First-principles data

bilayer PtSe2 stacked AbC AcB with one layer rotated in plane by 180°, bottom-up stacking notation, uppercase anions, clamped-ion calculation with symmetric dual-gate doping and 300 K carriers | r²SCAN+rVV10 (remark: not checked against measurements) | fraction of the 2DHG in layer 1 from the bottom at sheet density p_s = 3×10¹³ cm⁻²: 0.52 | fraction of the 2DHG in layer 2 from the bottom at sheet density p_s = 3×10¹³ cm⁻²: 0.48 | fraction of the 2DHG in layer 1 from the bottom at sheet density p_s = 1×10¹³ cm⁻²: 0.52 | fraction of the 2DHG in layer 2 from the bottom at sheet density p_s = 1×10¹³ cm⁻²: 0.48 | fraction of the 2DHG in layer 1 from the bottom at sheet density p_s = 0.3×10¹³ cm⁻²: 0.52 | fraction of the 2DHG in layer 2 from the bottom at sheet density p_s = 0.3×10¹³ cm⁻²: 0.48